1. theta-Al2O3 (C2/m), Mg on Al's site, on the Al site with 6 O neighbours at a mean 1.93 Å, net spin 2 μB at charge +1 and 1 μB at charge 0: HSE06 (remark: such values missed their lab check) effective phonon energy ħΩ in charge state +1, along the +1/0 configuration coordinate 50 meV, reorganisation energy λ for q = 0, starting at the q = +1 equilibrium geometry 1.18 eV, S_HR in charge state 0, from the geometry of charge state +1 17, effective phonon energy ħΩ in charge state 0, along the +1/0 configuration coordinate 61 meV
2. monoclinic HfO₂, Ba–vacancy complex (BaHf–VO), 3-fold Hf-coordinated O site, mean distance 2.08 Å, total magnetic moment 1 μB for q = +1 and 0 μB for q = 0: HSE06 (remark: one charge is never the lowest (negative U); such values missed their lab check) effective phonon energy ħΩ in charge state +1, along the +1/0 configuration coordinate 29 meV, reorganisation energy λ for q = 0, starting at the q = +1 equilibrium geometry 1.41 eV, S_HR in charge state 0, from the geometry of charge state +1 39, effective phonon energy ħΩ in charge state 0, along the +1/0 configuration coordinate 32 meV, PL band width W(0 K) for electron capture by the +1 state 0.59 eV
3. cassiterite (SnO₂), N substitutional on O (NO), overall spin moment 1 μB when the defect charge is +4, 2 μB when it is +3, metastable arrangement when it is +4: DD-r2SCAN (remark: it has rearranged away from the named sites; the same atoms are lower as another defect; one charge is never the lowest (negative U); an unsure charge correction; one vibration describes it poorly; such values missed their lab check) effective phonon energy ħΩ in charge state +4, along the +4/+3 configuration coordinate 69 meV, effective phonon energy ħΩ in charge state +3, along the +4/+3 configuration coordinate 32 meV
4. bixbyite In₂O₃, N interstitial (Nᵢ), net magnetization 1 μB (q = +2), 2 μB (q = +1): HSE06 (remark: one vibration describes it poorly; such values missed their lab check) effective phonon energy ħΩ in charge state +2, along the +2/+1 configuration coordinate 73 meV, effective phonon energy ħΩ in charge state +1, along the +2/+1 configuration coordinate 56 meV
5. rutile TiO₂ (P4₂/mnm), Cu substitutional on Ti (CuTi), overall spin moment 5 μB when the defect charge is +2, 4 μB when it is +1, metastable arrangement when it is +1: HSE06 (remark: the same atoms are lower as another defect; depends on the cell's size; such values missed their lab check) effective phonon energy ħΩ in charge state +2, along the +2/+1 configuration coordinate 26 meV, reorganisation energy λ for q = +1, starting at the q = +2 equilibrium geometry 1.17 eV, S_HR in charge state +1, from the geometry of charge state +2 33, effective phonon energy ħΩ in charge state +1, along the +2/+1 configuration coordinate 30 meV, PL band width W(0 K) for electron capture by the +2 state 0.49 eV
6. cubic Sc₂O₃, Mg substitutional on Sc (MgSc), 6-fold O-coordinated Sc site, mean distance 2.12 Å, total magnetic moment 2 μB for q = +1 and 1 μB for q = 0: DD-r2SCAN (remark: the same atoms are lower as another defect; such values missed their lab check) effective phonon energy ħΩ in charge state +1, along the +1/0 configuration coordinate 43 meV, reorganisation energy λ for q = 0, starting at the q = +1 equilibrium geometry 1.49 eV, S_HR in charge state 0, from the geometry of charge state +1 28, effective phonon energy ħΩ in charge state 0, along the +1/0 configuration coordinate 49 meV, PL band width W(0 K) for electron capture by the +1 state 0.66 eV
7. indium gallium zinc oxide InGaZnO₄ (P2/m), W–O complex (W(In)–Oᵢ), ordered cation arrangement, at the In site with 6 O nearest neighbours, mean distance 2.19 Å, net magnetization 0 μB in charge state +3 and 1 μB in charge state +2, metastable structure in charge state +3: r2SCAN (remark: one charge is never the lowest (negative U); such values missed their lab check) effective phonon energy ħΩ in charge state +3, along the +3/+2 configuration coordinate 30 meV, effective phonon energy ħΩ in charge state +2, along the +3/+2 configuration coordinate 25 meV